{"compound": "Au14InSn", "space_group": "P4/mmm", "system": "119Sn Mössbauer spectroscopy", "method": "r²SCAN", "isomer shift at Sn nuclei (CaSnO3 or SnO2 standard) [mm/s]": 2.11}
{"compound": "La2MnSnSe5", "space_group": "Cmc2_1", "system": "119Sn Mössbauer spectroscopy", "method": "r²SCAN+rVV10", "isomer shift at Sn nuclei (CaSnO3 or SnO2 standard) [mm/s]": 3.68, "Mössbauer quadrupole splitting of tin [mm/s]": 0.77, "V_zz(Sn) [×10²¹ V/m²]": -9.33, "electric field gradient asymmetry η at the tin nucleus": 0.02}
{"compound": "LaMg2PtSn", "space_group": "I4mm", "system": "119Sn Mössbauer spectroscopy", "method": "r²SCAN", "isomer shift at Sn nuclei (CaSnO3 or SnO2 standard) [mm/s]": 1.83, "Mössbauer quadrupole splitting of tin [mm/s]": -0.68, "V_zz(Sn) [×10²¹ V/m²]": 8.23, "electric field gradient asymmetry η at the tin nucleus": 0.00}
{"compound": "La3SnAs", "space_group": "Pnma", "system": "119Sn Mössbauer spectroscopy", "method": "r²SCAN+rVV10", "isomer shift at Sn nuclei (CaSnO3 or SnO2 standard) [mm/s]": 1.86, "Mössbauer quadrupole splitting of tin [mm/s]": 0.42, "V_zz(Sn) [×10²¹ V/m²]": 4.38, "electric field gradient asymmetry η at the tin nucleus": 0.99}
{"compound": "Fe2Pd9Sn", "space_group": "P4/mmm", "system": "119Sn Mössbauer spectroscopy", "method": "r²SCAN", "isomer shift at Sn nuclei (CaSnO3 or SnO2 standard) [mm/s]": 1.64, "Mössbauer quadrupole splitting of tin [mm/s]": -0.01, "V_zz(Sn) [×10²¹ V/m²]": 0.089, "electric field gradient asymmetry η at the tin nucleus": 0.00}
{"compound": "RbKSnSeS2", "space_group": "P-1", "system": "119Sn Mössbauer spectroscopy", "method": "r²SCAN+rVV10", "isomer shift at Sn nuclei (CaSnO3 or SnO2 standard) [mm/s]": 1.35, "Mössbauer quadrupole splitting of tin [mm/s]": 1.24, "V_zz(Sn) [×10²¹ V/m²]": 13.0, "electric field gradient asymmetry η at the tin nucleus": 1}
{"compound": "La2PdSn", "space_group": "Amm2", "system": "119Sn Mössbauer spectroscopy", "method": "r²SCAN", "isomer shift at Sn nuclei (CaSnO3 or SnO2 standard) [mm/s]": 1.88, "Mössbauer quadrupole splitting of tin [mm/s]": -0.58, "V_zz(Sn) [×10²¹ V/m²]": 6.11, "electric field gradient asymmetry η at the tin nucleus": 0.96}
{"compound": "Mg9InSn2", "space_group": "P4/mmm", "system": "119Sn Mössbauer spectroscopy", "method": "r²SCAN", "isomer shift at Sn nuclei (CaSnO3 or SnO2 standard) [mm/s]": 2.03, "Mössbauer quadrupole splitting of tin [mm/s]": -0.07, "V_zz(Sn) [×10²¹ V/m²]": 0.89, "electric field gradient asymmetry η at the tin nucleus": 0.00}
{"compound": "Sc2Ni2Sn", "space_group": "Immm", "system": "119Sn Mössbauer spectroscopy", "method": "r²SCAN", "isomer shift at Sn nuclei (CaSnO3 or SnO2 standard) [mm/s]": 1.50, "Mössbauer quadrupole splitting of tin [mm/s]": -0.81, "V_zz(Sn) [×10²¹ V/m²]": 9.56, "electric field gradient asymmetry η at the tin nucleus": 0.40}
{"compound": "SnTe", "space_group": "Cmcm", "system": "119Sn Mössbauer spectrum", "method": "r²SCAN+rVV10", "isomer shift at Sn nuclei (CaSnO3 or SnO2 standard) [mm/s]": 3.38, "Mössbauer quadrupole splitting of tin [mm/s]": 0.80, "V_zz(Sn) [×10²¹ V/m²]": -9.68, "electric field gradient asymmetry η at the tin nucleus": 0.04}
{"compound": "La2SnAs", "space_group": "Cmcm", "system": "119Sn Mössbauer spectroscopy", "method": "r²SCAN+rVV10", "isomer shift at Sn nuclei (CaSnO3 or SnO2 standard) [mm/s]": 1.99, "Mössbauer quadrupole splitting of tin [mm/s]": 1.63, "V_zz(Sn) [×10²¹ V/m²]": -19.6, "electric field gradient asymmetry η at the tin nucleus": 0.01}
{"compound": "SrSnSi", "space_group": "C2/m", "system": "119Sn Mössbauer spectroscopy", "method": "r²SCAN", "isomer shift at Sn nuclei (CaSnO3 or SnO2 standard) [mm/s]": 2.03, "Mössbauer quadrupole splitting of tin [mm/s]": 1.26, "V_zz(Sn) [×10²¹ V/m²]": -15.2, "electric field gradient asymmetry η at the tin nucleus": 0.08}
{"compound": "IrPdSn4", "space_group": "P4/mmm", "system": "119Sn Mössbauer spectroscopy", "method": "r²SCAN", "isomer shift at Sn nuclei (CaSnO3 or SnO2 standard) [mm/s]": 1.89, "Mössbauer quadrupole splitting of tin [mm/s]": -0.54, "V_zz(Sn) [×10²¹ V/m²]": 5.74, "electric field gradient asymmetry η at the tin nucleus": 0.96}
{"compound": "La2Pd5Sn", "space_group": "I4mm", "system": "119Sn Mössbauer spectroscopy", "method": "r²SCAN", "isomer shift at Sn nuclei (CaSnO3 or SnO2 standard) [mm/s]": 1.71, "Mössbauer quadrupole splitting of tin [mm/s]": -0.46, "V_zz(Sn) [×10²¹ V/m²]": 5.52, "electric field gradient asymmetry η at the tin nucleus": 0.00}
{"compound": "SnGeSe3", "space_group": "P-31m", "system": "119Sn Mössbauer spectroscopy", "method": "r²SCAN+rVV10", "isomer shift at Sn nuclei (CaSnO3 or SnO2 standard) [mm/s]": 2.96, "Mössbauer quadrupole splitting of tin [mm/s]": 0.00, "V_zz(Sn) [×10²¹ V/m²]": 0.038, "electric field gradient asymmetry η at the tin nucleus": 0.00}
{"compound": "Ga2SnTe4", "space_group": "Cccm", "system": "119Sn Mössbauer spectroscopy", "method": "r²SCAN+rVV10", "isomer shift at Sn nuclei (CaSnO3 or SnO2 standard) [mm/s]": 3.75, "Mössbauer quadrupole splitting of tin [mm/s]": 0.28, "V_zz(Sn) [×10²¹ V/m²]": 2.93, "electric field gradient asymmetry η at the tin nucleus": 0.98}
{"compound": "Sr3Sn2Bi4", "space_group": "C2/c", "system": "119Sn Mössbauer spectroscopy", "method": "r²SCAN+rVV10", "isomer shift at Sn nuclei (CaSnO3 or SnO2 standard) [mm/s]": 2.50, "Mössbauer quadrupole splitting of tin [mm/s]": 0.98, "V_zz(Sn) [×10²¹ V/m²]": 10.3, "electric field gradient asymmetry η at the tin nucleus": 0.98}
{"compound": "ScNiIrSn", "space_group": "F-43m", "system": "119Sn Mössbauer spectrum", "method": "r²SCAN", "isomer shift at Sn nuclei (CaSnO3 or SnO2 standard) [mm/s]": 1.20, "Mössbauer quadrupole splitting of tin [mm/s]": -0.03, "V_zz(Sn) [×10²¹ V/m²]": 0.40, "electric field gradient asymmetry η at the tin nucleus": 0.00}
{"compound": "Sr7SnP6", "space_group": "Ibam", "system": "119Sn Mössbauer spectroscopy", "method": "r²SCAN+rVV10", "isomer shift at Sn nuclei (CaSnO3 or SnO2 standard) [mm/s]": 1.44, "Mössbauer quadrupole splitting of tin [mm/s]": -0.72, "V_zz(Sn) [×10²¹ V/m²]": 8.61, "electric field gradient asymmetry η at the tin nucleus": 0.29}
{"compound": "InSnS2Br", "space_group": "P21/m", "system": "119Sn Mössbauer spectrum", "method": "r²SCAN+rVV10", "isomer shift at Sn nuclei (CaSnO3 or SnO2 standard) [mm/s]": 3.52, "Mössbauer quadrupole splitting of tin [mm/s]": 1.18, "V_zz(Sn) [×10²¹ V/m²]": -14.2, "electric field gradient asymmetry η at the tin nucleus": 0.16}
{"compound": "Ag2ZnSnTe3S", "space_group": "Cm", "system": "119Sn Mössbauer spectroscopy", "method": "r²SCAN+rVV10", "isomer shift at Sn nuclei (CaSnO3 or SnO2 standard) [mm/s]": 1.86, "Mössbauer quadrupole splitting of tin [mm/s]": -0.32, "V_zz(Sn) [×10²¹ V/m²]": 3.48, "electric field gradient asymmetry η at the tin nucleus": 0.85}
{"compound": "NiMnSnSe3", "space_group": "P2_1/m", "system": "119Sn Mössbauer spectroscopy", "method": "r²SCAN+rVV10", "isomer shift at Sn nuclei (CaSnO3 or SnO2 standard) [mm/s]": 2.95, "Mössbauer quadrupole splitting of tin [mm/s]": 1.54, "V_zz(Sn) [×10²¹ V/m²]": -18.6, "electric field gradient asymmetry η at the tin nucleus": 0.02}
{"compound": "Ni5SnSi", "space_group": "P4/mmm", "system": "119Sn Mössbauer spectrum", "method": "r²SCAN", "isomer shift at Sn nuclei (CaSnO3 or SnO2 standard) [mm/s]": 1.33, "Mössbauer quadrupole splitting of tin [mm/s]": 0.17, "V_zz(Sn) [×10²¹ V/m²]": -2.06, "electric field gradient asymmetry η at the tin nucleus": 0.00}
{"compound": "MgSn2Br6", "space_group": "C2/m", "system": "119Sn Mössbauer spectroscopy", "method": "r²SCAN+rVV10", "isomer shift at Sn nuclei (CaSnO3 or SnO2 standard) [mm/s]": 3.96, "Mössbauer quadrupole splitting of tin [mm/s]": 0.48, "V_zz(Sn) [×10²¹ V/m²]": -5.21, "electric field gradient asymmetry η at the tin nucleus": 0.81}
{"compound": "Y2Cu4SnGe3", "space_group": "P-4m2", "system": "119Sn Mössbauer spectrum", "method": "r²SCAN", "isomer shift at Sn nuclei (CaSnO3 or SnO2 standard) [mm/s]": 1.84, "Mössbauer quadrupole splitting of tin [mm/s]": 1.40, "V_zz(Sn) [×10²¹ V/m²]": -16.9, "electric field gradient asymmetry η at the tin nucleus": 0.00}
{"compound": "HfNiRhSn", "space_group": "F-43m", "system": "119Sn Mössbauer spectrum", "method": "r²SCAN", "isomer shift at Sn nuclei (CaSnO3 or SnO2 standard) [mm/s]": 1.22, "Mössbauer quadrupole splitting of tin [mm/s]": 0.00}
{"compound": "C12H15F3N4O2Sn", "space_group": "P-1", "system": "119Sn Mössbauer spectroscopy", "method": "r²SCAN+rVV10", "isomer shift at Sn nuclei (CaSnO3 or SnO2 standard) [mm/s]": -0.08, "Mössbauer quadrupole splitting of tin [mm/s]": 0.14, "V_zz(Sn) [×10²¹ V/m²]": -1.61, "electric field gradient asymmetry η at the tin nucleus": 0.71}
{"compound": "Ag2BeSnSe4", "space_group": "I-4", "system": "119Sn Mössbauer spectroscopy", "method": "r²SCAN+rVV10", "isomer shift at Sn nuclei (CaSnO3 or SnO2 standard) [mm/s]": 1.71, "Mössbauer quadrupole splitting of tin [mm/s]": 0.08, "V_zz(Sn) [×10²¹ V/m²]": -1.00, "electric field gradient asymmetry η at the tin nucleus": 0.00}
{"compound": "BaAl2SnS6", "space_group": "C2/c", "system": "119Sn Mössbauer spectroscopy", "method": "r²SCAN+rVV10", "isomer shift at Sn nuclei (CaSnO3 or SnO2 standard) [mm/s]": 1.25, "Mössbauer quadrupole splitting of tin [mm/s]": -0.40, "V_zz(Sn) [×10²¹ V/m²]": 4.46, "electric field gradient asymmetry η at the tin nucleus": 0.73}
{"compound": "Y6SnGe2Te3", "space_group": "C2/m", "system": "119Sn Mössbauer spectroscopy", "method": "r²SCAN+rVV10", "isomer shift at Sn nuclei (CaSnO3 or SnO2 standard) [mm/s]": 1.91, "Mössbauer quadrupole splitting of tin [mm/s]": -0.27, "V_zz(Sn) [×10²¹ V/m²]": 3.13, "electric field gradient asymmetry η at the tin nucleus": 0.53}
{"compound": "AgCrSnCl6", "space_group": "P312", "system": "119Sn Mössbauer spectrum", "method": "r²SCAN+rVV10", "isomer shift at Sn nuclei (CaSnO3 or SnO2 standard) [mm/s]": 4.27, "Mössbauer quadrupole splitting of tin [mm/s]": 0.05, "V_zz(Sn) [×10²¹ V/m²]": -0.61, "electric field gradient asymmetry η at the tin nucleus": 0.00}
{"compound": "La3RhSn3Ge2", "space_group": "P-62m", "system": "119Sn Mössbauer spectrum", "method": "r²SCAN", "isomer shift at Sn nuclei (CaSnO3 or SnO2 standard) [mm/s]": 2.08, "Mössbauer quadrupole splitting of tin [mm/s]": 1.25, "V_zz(Sn) [×10²¹ V/m²]": -14.7, "electric field gradient asymmetry η at the tin nucleus": 0.37}